First-principles data

With DFT-r2SCAN, we obtain for LiLa3Mg2Ag3As6 (P31m) a formation energy of -1.00 eV/atom.
Calculations on ordered Mg0.5Cd0.5S (P4/mmm) with r2SCAN+rVV10 yield a density of 4.40 g/cm³, an energy above competing phases of 49 meV/atom and a cohesive energy of 3.52 eV/atom.
Calculations on the (001) surface of GaZr2AsTeS (P-4m2) with DFT-r2SCAN (remark: on (001), nearest to Zr) yield an energy of H2's fragments side by side in r2SCAN of 1.76 eV.
Calculations on Ag13Te (Cmcm) with r2SCAN+rVV10 yield a bulk modulus of 100 GPa.